Crystal, Space group, System, Theory, Remark, Result
SrZrO3, C2/c, "(001) surface, 5.5 Å film", DFT-PBEsol, -, theoretical direct band gap 3.442 eV
magnesium metavanadate (MgV2O6), C2/c, -, r2SCAN+rVV10, -, theoretical direct band gap 3.310 eV
Zn6Hg2S5Se3, R3m, "neutral sulfur vacancy (site 1 of 5), 48-atom simulation cell, with respect to the elemental phases", r2SCAN+rVV10, -, E_f 0.96 eV
Hg3Zn2SeTe4, Imm2, "neutral Hg vacancy (site 3 of 3), 30-atom cell, from the pure elements", TM, doubtful: it includes the strain energy of another functional's geometry, E_f 1.47 eV